| Formula | Symmetry | Case | Theory | Remark | Result |
|---|---|---|---|---|---|
| TaSc₂LuO₇ | No. 20 | - | PBE | - | calculated band gap 3.43 eV |
| TiNb2TaC4 | P2/m | neutral Ti-on-Ta antisite, 32-atom cell, from the pure elements | r2SCAN+D3(BJ)-ATM+SOC | doubtful: it includes the strain energy of another functional's geometry | formation energy E_f -0.66 eV |